Within r²SCAN, Na2CrF8 (C2/m, no. 12) is found to have a distance to the valence top of the other spin of 0.73 eV.